When the etch step (*Ge)2(*GeH)SiH + HCl(g) → (*Ge)2SiHCl + *GeH2 (HCl breaking the Si-Ge dimer bond; Ge in place of three of the site's Si neighbours) on Si(100)-(2×1), with one H on each dimer atom (1.18 nm² cell) is calculated with transition-state theory on r2SCAN+rVV10 (remark: this method missed its lab check on barriers), the log10(rate/s⁻¹) per free site, from the gas at 1 Torr and 25 °C is -16.4, the log10(rate/s⁻¹) per free site, from the gas at 1 Torr and 250 °C is -8.0, the log10(rate/s⁻¹) per free site, from the gas at 1 Torr and 600 °C is -3.4 and the log10 of the unimolecular rate constant in s⁻¹ at 25 °C, adsorbed state to transition state is -10.2.